Crystal & System & Theory & Remark & Result \\
\hline
bare Mo(110) slab & reaction Mo(NtBu)2(NMe2)2 → Mo(NtBu)2(NMe2)* + NMe2* (Mo(NtBu)2(NMe2)2 = bis(tert-butylimido)bis(dimethylamido)molybdenum) at a full inhibitor layer of pyridine (bound by pyridine → C5H4N* + ½ H2; 4.6 per nm²), less one molecule per cell,, surface cell area 1.54 nm², p = 10 Pa & transition-state theory on rev-vdW-DF2//r2SCAN+rVV10 & not checked against measurements; from a constrained structure, not a true saddle; the top may be a constrained point on the way into the layer; with estimated vibrations & log10 of the back-reaction rate constant in s⁻¹ at 250 °C -1.9; log10 of the reactive sticking coefficient at 250 °C -25.9 \\
OH-terminated amorphous Al$_2$O$_3$ (7.2 OH nm⁻²) & reaction O-H* + SiH2Cl2 → O-SiH2Cl* + HCl, surface cell area 1.11 nm², p = 10 Pa & transition-state theory on HSE06-D3(BJ)//r2SCAN+rVV10 & r2SCAN+rVV10 missed its lab check on sticking probabilities; one patch of a glass that a learned potential made; other bonds change too; the saddle covers only part of the step; the slab has a lower form & log10 of the back-reaction rate constant in s⁻¹ at 250 °C 8.5; log10 of the reactive sticking coefficient at 250 °C 0.0 \\
bare Cu(111) slab & reaction SiH4 → SiH3* + H*, surface cell area 0.88 nm², p = 10 Pa & transition-state theory on rev-vdW-DF2//r2SCAN+rVV10 & this method missed its lab check on sticking probabilities; the saddle may be that of another motion & log10 of the back-reaction rate constant in s⁻¹ at 250 °C 8.3; log10 of the reactive sticking coefficient at 250 °C -0.7 \\
OH-terminated amorphous HfO$_2$ (6.7 OH nm⁻²) & reaction MoO2Cl2 → MoO2Cl* + Cl* at a full inhibitor layer of trimethoxy(propyl)silane (bound by Si(nPr)(OMe)3 + H* → SiC5H13O2* + CH4O; 2.5 per nm²), surface cell area 1.19 nm², p = 10 Pa & transition-state theory on HSE06-D3(BJ)//r2SCAN+rVV10 & not checked against measurements; from a constrained structure, not a true saddle; in the adsorbed product the ligand only bridges to the surface; one patch of a glass that a learned potential made; the top may be a constrained point on the way into the layer; with estimated vibrations & log10 of the back-reaction rate constant in s⁻¹ at 400 °C 4.7 \\
bare Ru(0001) & reaction HfCp(NMe2)3 → C11H22HfN3* + H* (by C-H scission; HfCp(NMe2)3 = (cyclopentadienyl)tris(dimethylamido)hafnium) at a full inhibitor layer of hexafluoroacetylacetone (enol) (bound by Hhfac → C5HO2F6* + ½ H2; 2.5 per nm²), 1.57 nm² cell, gas at 10 Pa & transition-state theory on optB88-vdW//r2SCAN+rVV10 & not checked against measurements; a product has no bond to the surface, and might desorb; an unconfirmed saddle; the inhibitors move aside, over an unknown barrier; with estimated vibrations & log10 of the back-reaction rate constant in s⁻¹ at 250 °C 2.4 \\
amorphous MoO3 with 4.1 OH per nm² (a model of molybdenum's native oxide) & reaction O-H* + Ru(tmm)(CO)3 → O-Ru(CO)3(tmm·H)* (Ru(tmm)(CO)3 = tricarbonyl(trimethylenemethane)ruthenium) at a full inhibitor layer of (dimethylamino)trimethylsilane (bound by SiMe3(NMe2) + H* → SiC3H9* + C2H7N; 2.7 per nm²), less one molecule per cell,, 1.46 nm² cell, gas at 10 Pa & transition-state theory on optB88-vdW//r2SCAN+rVV10 & not checked against measurements; from a constrained structure, not a true saddle; one patch of a glass that a learned potential made; with estimated vibrations & log10 of the back-reaction rate constant in s⁻¹ at 250 °C 5.9 \\
amorphous WO3 with 4.1 OH per nm² (a model of tungsten's native oxide) & reaction O-H* + HfCp2Me2 → O-Hf(C5H5)2Me* + CH4 (HfCp2Me2 = bis(cyclopentadienyl)dimethylhafnium), 1.46 nm² cell, gas at 10 Pa & transition-state theory on ωB97M-V//r2SCAN+rVV10 & r2SCAN+rVV10 missed its lab check on sticking probabilities; a lower path may exist; one patch of a glass that a learned potential made & log10 of the back-reaction rate constant in s⁻¹ at 250 °C -12.3 \\
clean TiN(100) surface & reaction Mo(cht)(CO)3 → Mo(cht)(CO)2* + CO* (Mo(cht)(CO)3 = tricarbonyl(cycloheptatriene)molybdenum), surface cell area 1.16 nm², p = 10 Pa & transition-state theory on optB88-vdW//r2SCAN+rVV10 & r2SCAN+rVV10 missed its lab check on sticking probabilities & log10 of the back-reaction rate constant in s⁻¹ at 250 °C -2.6 \\
bare W(110) & reaction [C5H14NSi]* + Mo(NtBu)2(NMe2)2 → NMe2* + [C5H14NSi]Mo(NtBu)2(NMe2)* (Mo(NtBu)2(NMe2)2 = bis(tert-butylimido)bis(dimethylamido)molybdenum) at a full inhibitor layer of (dimethylamino)trimethylsilane (bound by SiMe3(NMe2) → SiC5H14N* + ½ H2; 2.0 per nm²), 1.48 nm² cell, gas at 10 Pa & transition-state theory on optB88-vdW//r2SCAN+rVV10 & not checked against measurements; with estimated vibrations & log10 of the back-reaction rate constant in s⁻¹ at 250 °C -1.3 \\
amorphous Si$_3$N$_4$ surface with 4.3 NH$_2$ nm⁻² and 4.3 NH nm⁻² & reaction FC6H4NH2 → C6H5FN* + H* (by N-H scission, opening one of the surface's Si-N bonds), surface cell area 1.16 nm², p = 10 Pa & transition-state theory on HSE06-D3(BJ)//r2SCAN+rVV10 & r2SCAN+rVV10 missed its lab check on sticking probabilities; a lower path may exist; its edge-sharing tetrahedra may be unusually reactive; one patch of a glass that a learned potential made; the slab has a lower form & log10 of the back-reaction rate constant in s⁻¹ at 250 °C 0.0 \\
Si(100)-(2×1), with one H on each dimer atom & reaction Si-H* + Hf(MeCp)2Me2 → Si-Hf(MeCp)2Me* + CH4 (Hf(MeCp)2Me2 = dimethylbis(methylcyclopentadienyl)hafnium), 1.18 nm² cell, gas at 10 Pa & transition-state theory on ωB97M-V//r2SCAN+rVV10 & r2SCAN+rVV10 missed its lab check on sticking probabilities & log10 of the back-reaction rate constant in s⁻¹ at 250 °C -8.5; log10 of the reactive sticking coefficient at 250 °C -11.7 \\
methylated a-SiO$_2$ representing SiOCH, with surface densities of 2.8 nm⁻² for Si-CH$_3$ and 1.4 nm⁻² for OH & reaction [C4H9O3P]H* + MoCl5 → [C4H9O3P]MoCl4* + HCl at a full inhibitor layer of butylphosphonic acid (bound by BuPO3H2 + OH* → PC4H10O3* + H2O; 0.7 per nm²), surface cell area 1.45 nm², p = 10 Pa & transition-state theory on optB88-vdW//r2SCAN+rVV10 & not checked against measurements; a chelated product may be lower; one patch of a glass that a learned potential made; the slab may have a lower form; with estimated vibrations & log10 of the back-reaction rate constant in s⁻¹ at 400 °C 11.0; Arrhenius-form activation energy for release of the gaseous product from the surface at 400 °C 0.45 eV; log10 k$_{des}$ (k$_{des}$ in s⁻¹) for the gaseous product at 400 °C 10.4 \\
bare Pt(111) slab & reaction MoCl5 → MoCl4* + Cl* at a full inhibitor layer of 3-hexyne (bound by hexyne → C6H9* + ½ H2; 3.0 per nm²), surface cell area 1.67 nm², p = 10 Pa & transition-state theory on optB88-vdW//r2SCAN+rVV10 & not checked against measurements; a surface atom is drawn up, over an unknown barrier; an unconfirmed saddle; each molecule is taken to wait as the bound ion; with estimated vibrations & log10 of the back-reaction rate constant in s⁻¹ at 400 °C 9.7 \\
bare C54-TiSi$_2$(001) slab & reaction HfCp2Me2 → C12H15Hf* + H* (by C-H scission; HfCp2Me2 = bis(cyclopentadienyl)dimethylhafnium), surface cell area 1.57 nm², p = 10 Pa & transition-state theory on optB88-vdW//r2SCAN+rVV10 & r2SCAN+rVV10 missed its lab check on sticking probabilities; a lower, reacted state exists; its electronic state is in doubt; other bonds change too; the slab has a lower form & log10 of the back-reaction rate constant in s⁻¹ at 250 °C 12.3 \\